First-principles data

| formula | space group | system | method | remark | result | experiment |
|---|---|---|---|---|---|---|
| 6H-SiC | P63mc | started as P63mc (form 2) | DFT (PBEsol) | - | E − E(P63mc, form 1) 0.20 meV per atom | - |
| La2CoSnO6 | Fm-3m | - | DFT (PBE) | - | net magnetic moment μ 0.29 Bohr magnetons per atom | - |
| tetragonal Cl6PRbSn2 | No. 123 | - | DFT (PBE) | doubtful: it includes the strain energy of another functional's geometry | enthalpy of formation -0.60 eV/atom | - |
| rhombohedral AuIn | No. 166 | - | SevenNet-0 (machine-learned potential) | doubtful: it relaxed to a cell whose proportions differ from the given one's by over 8% | V/N 21.9 Å3/atom | - |
| orthorhombic CoMnNi2 | No. 47 | - | DFT (PBE) | - | net magnetic moment μ 1.54 Bohr magnetons per atom | - |
| MoS4W | - | isolated sheet, -1.5% biaxial strain in its plane | DFT (PBEsol) | - | mean nearest-neighbour (NN) spacing 2.385 Å; thickness t measured between outermost atomic centres 3.162 Å; shortest Mo–neighbor distance in the first coordination shell 2.384 Å; maximum first-shell bond length around molybdenum 2.388 Å | - |
| trigonal CGePbSn | No. 156 | - | RPBE | doubtful | DOS near EF (about ±0.2 eV) 0.276 states/eV per atom | - |
| TiSi2O6 | C222 | at 12 GPa | DFT (PBE) | doubtful | electron effective mass 3.89 m₀ | - |
| orthorhombic BiCdSbSn | No. 25 | - | r2SCAN meta-GGA | - | calculated VBM–CBM gap 0.00 eV | - |
| hexagonal MoNbS2Se2 | No. 187 | - | PET-OMat-S (machine-learned potential) | doubtful: it includes the strain energy of another functional's geometry | enthalpy of formation -0.79 eV/atom | - |
| trigonal AgInNi | No. 156 | -1% uniaxial strain along [1-100] | rSCAN | - | calculated VBM–CBM gap 0.00 eV | - |
| Pd2AgLi | Fm-3m | - | DFT (PBEsol) | - | crystal density 9.285 g/cc; mean nearest-neighbour (NN) spacing 2.670 Å; lattice parameter along the a axis 6.166 Å; mean bond length between the Li site and its 8 nearest neighbours 2.670 Å | - |
| SiSn | Pmm2 | - | GFN1-xTB (tight binding) | - | V/N 27.1 Å3/atom | - |
| cubic Cu2InNi | No. 216 | - | DFT (PBE) | - | V/N 13.9 Å3/atom | - |
| orthorhombic LaNbO6Pb2 | No. 25 | -2% uniaxial strain along [001] | DFT (PBEsol) | - | V/N 17.0 Å3/atom | - |
| hexagonal GaInO6Sc2 | No. 187 | - | SevenNet-0 (machine-learned potential) | - | B0 163 GPa | - |
| Mn3Sn | P63/mmc | spins ferromagnetic | DFT (PBEsol) | doubtful | DOS near EF (about ±0.2 eV) 0.978 states/eV per atom; spin polarization near EF 18.11 % | - |
| monoclinic Cd4SeTe3 | No. 8 | +2.4% biaxial strain in the (100) plane | r2SCAN meta-GGA | - | direction-averaged hole mass mh (harmonic mean) 0.217 m₀; mean biaxial stress (tension positive) 1.685 GPa | - |
| orthorhombic O6Si2Sn | No. 21 | at 2.5 GPa | PBE0@PBE | - | calculated direct band gap 5.855 eV | - |
| orthorhombic Mg2O4Si | No. 55 | - | HSE06@PBE | - | calculated direct band gap 6.584 eV | Mg2O4Si (forsterite, Pnma): band gap 8.4 eV (single crystal) |
| trigonal HfN3NbTi | No. 164 | - | DFT (PBEsol) | - | DOS near EF (about ±0.4 eV) 0.396 states/eV per atom | - |
| Ga2NAs | Pm | - | DFT (PBEsol) | - | V/N 16.5 Å3/atom | - |
| monoclinic Cd2MgSe3 | No. 4 | -1% uniaxial strain along [010] | mBJ | - | electron effective mass 0.22 m₀ | - |
| tetragonal AlInN3Y | No. 107 | - | DFT (PBE) | - | V/N 12.5 Å3/atom | - |
| tetragonal Hf2N3Nb | No. 139 | -1.2% uniaxial strain along [001] | MACE-MPA-0 (machine-learned potential) | - | energy relative to the unstrained structure 2.382 meV per atom; uniaxial normal stress (compression negative) -5.640 GPa | - |
| orthorhombic PbSSnTe | No. 25 | -0.5% biaxial strain in the (001) plane | DFT (PBE) | - | V/N 32.0 Å3/atom | - |
| trigonal MoN3TiV | No. 156 | - | DFT (PBE) | - | V/N 9.5 Å3/atom | - |
| orthorhombic BaHfO6PbZr | No. 47 | - | rSCAN | doubtful | electron effective mass 0.67 m₀ | - |
| cubic GaSn3 | No. 225 | at 6 GPa | DFT (PBE) | doubtful | DOS near EF (about ±0.2 eV) 0.579 states/eV per atom; Fermi velocity averaged over the Fermi surface 11.13 10⁵ m/s | - |
| TaNbP2 | Pc | -3% biaxial strain in the (001) plane | DFT (PBEsol) | - | energy relative to the unstrained structure 38.00 meV per atom; mean biaxial stress (tension positive) -13.16 GPa | - |
| chalcopyrite BeSiN2 | I-42d | -1.6% uniaxial strain along [001] | DFT (PBE) | - | electron effective mass 0.36 m₀ | - |
| rhombohedral O3ScTi | No. 161 | - | DFT (PBEsol) | - | crystal density 4.314 g/cc; mean nearest-neighbour (NN) spacing 1.999 Å; lattice parameter along the a axis 5.194 Å; cell parameter along the c axis 13.92 Å; mean bond length between the Sc site and its 6 nearest neighbours 2.124 Å | - |